| compound | case | functional | remark | result |
|---|---|---|---|---|
| amorphous SiO2 surface bearing 1.4 free OH groups per square nanometer | etch step (*O)3Si(OH) + HF(g) → (*O)3SiF + H2O(g) (HF replacing OH), reaction site: Si, initial bonds to O: 1.62, 1.63, 1.65 and 1.66 Å, bond broken: 1.62 Å, cell area: 1.45 nm² | r²SCAN+rVV10 | not checked against measurements; one patch of a glass that a learned potential made; one site of one small amorphous model; the surface is metastable, as it has a lower form | adsorption energy ΔE_ads of the unreacted species (more negative = more strongly bound) -0.49 eV; energy of the separated products relative to the separated reactants -0.40 eV; adsorbed product complex energy with respect to the isolated reactants -0.63 eV; energy required to desorb the volatile reaction product 0.23 eV |
| NH2/H-terminated Si(100)-(2×1) (one of each per dimer, all NH2 on the same side of the dimer row) | reaction N-H* + ZrCl4 → N-ZrCl3* + HCl (first ligand exchange), periodic cell with a 1.18 nm² cross section | RPBE//r²SCAN+rVV10 | not checked against measurements | binding energy of the reactant to the surface (negative if bound) -0.25 eV; energy of the separated products relative to the separated reactants 0.70 eV; ΔE from infinitely separated reactants to infinitely separated products for the best of the sites tested 0.95 eV; reaction energy ΔE from non-interacting reactants to adsorbed products, desorption not included 0.51 eV; energy cost of releasing the product molecule from the surface into the gas phase 0.18 eV |